| compound | symmetry | case | theory | remark | result | experimental value |
|---|---|---|---|---|---|---|
| Ba4Ir3RhSb4F4 | I-42m | - | PET-MAD-S 1.6 (machine-learned potential) | - | polycrystalline transverse sound velocity 1.775 km s⁻¹; Debye temperature derived from elastic moduli 208.4 K | - |
| Ga2Al2PSb3 | Pmm2 | - | GAM | - | formation energy from the elements 0.08 eV per atom | - |
| tetragonal BiLa$_4$Te$_7$ | No. 115 | neutral missing Te atom (V$_{Te}$) (site 1 of 5), 24-atom cell | DFT-PBEsol | - | DOS near E$_F$ (about ±0.4 eV) 0.307 states/eV per atom | - |
| monoclinic Al$_3$AsGa$_2$PSb$_3$ | No. 5 | - | DFT-HSE06 | - | mass density 4.430 g/cm3; mean nearest-neighbour (NN) spacing 2.513 Å; a 5.920 Å; b 29.60 Å; unit-cell edge length c 5.917 Å; interaxial angle β in the conventional cell 90.03 ° | - |
| hexagonal Ga$_2$HfPt$_4$Y | No. 187 | (11-20) facet, 8.6 Å film | DFT-PBEsol | - | γ$_{surf}$ 1.69 J/m2 | - |
| trigonal InSiTe$_3$ | No. 162 | Bi-on-Si substitution (Bi$_{Si}$), 25% Bi | mTASK | - | theoretical E$_{gap}$ (HOMO-LUMO) 0.000 eV | - |
| rhombohedral Cl$_6$RbScTl$_2$ | No. 146 | - | DFT-HSE06 | - | theoretical widest band gap in the vicinity of the Fermi level 4.998 eV; theoretical E$_{gap}$ (HOMO-LUMO) 4.998 eV | - |
| trigonal Ba$_2$H$_2$S | No. 164 | Sb-on-S substitution (Sb$_{S}$), 1 in 6 | DFT-HSE06 | doubtful: two programs disagree under PBEsol | theoretical widest band gap in the vicinity of the Fermi level 0.877 eV | - |
| tetragonal CaNiSi$_3$ | No. 107 | neutral missing Ca atom (V$_{Ca}$), 25-atom cell | MS-B86bl | - | DOS near E$_F$ (about ±0.4 eV) 0.312 states/eV per atom | - |
| cubic AgAlHfPd | No. 216 | (110) facet, 9.1 Å film | optB86b-vdW | - | vacuum work function 4.30 eV | - |
| Y4AsTe3 | I4/mmm | (100) surface, 15.0 Å film | N12 | - | vacuum work function 2.75 eV | - |
| rhombohedral GaTeY$_2$ | No. 166 | - | DFT-HSE06 | doubtful: it includes the strain energy of another functional's geometry | formation energy from the elements -1.11 eV per atom | - |
| monoclinic Al$_3$GaIn$_6$P$_{10}$ | No. 5 | - | DFT-r2SCAN | - | electron effective mass m* 0.16 m_0 | - |
| rhombohedral Fe$_3$Sb$_2$Ti$_2$ | No. 160 | (11-20) facet, 6.3 Å film | DFT-r2SCAN | - | electron affinity (EA) 4.19 eV | - |
| rhombohedral AlIn$_2$N$_3$ | No. 146 | C-on-N substitution (C$_{N}$) (site 2 of 4), 1 in 24 | DFT-r2SCAN | - | net spin magnetisation per cell 1 Bohr magnetons; largest single-site spin moment (m$_{max}$) 0.329 Bohr magnetons | - |
| wurtzite-stannite CdCu$_2$S$_4$Si | - | Bi-on-S substitution (Bi$_{S}$) (site 1 of 3), 1 in 16 | N12-SX | doubtful | theoretical widest band gap in the vicinity of the Fermi level 0.808 eV | undoped CdCu2S4Si (orthorhombic, Pmn21): band gap = 2.45 eV |